| Formula | Symmetry | Functional | Result |
|---|---|---|---|
| half-Heusler ZrRuTe | - | r²SCAN | calculated volume deformation potential of the minimum direct band gap -8.14 eV; bulk modulus 151 GPa |
| Ag3VSe4 | Pmn21 | r2SCAN+rVV10 shifted to the HSE06 gap | calculated blueshift of the absorption onset from the bandgap 0.37 eV; direct optical absorption onset E<sub>onset</sub> at 10 μm⁻¹ 1.57 eV; direct absorption coefficient at 589 nm 36 per μm; η<sub>max</sub> of an ideal 0.5 μm thick solar cell (direct transitions only) 22.4 % |
| Rb<sub>2</sub>HfGe<sub>3</sub>O<sub>9</sub> | P6<sub>3</sub>/m | r²SCAN | d<sub>NN</sub>(Ge–O) 1.72 Å; d<sub>NN</sub>(Hf–O) 2.07 Å; d<sub>NN</sub>(Rb–O) 2.94 Å |
| SiO<sub>2</sub> | Pna2<sub>1</sub> | r²SCAN | effective hole mass parallel to b 2.3 m_0; hole eff. mass (a direction) 2.5 m_0; effective mass of holes in the c direction 6.3 m_0 |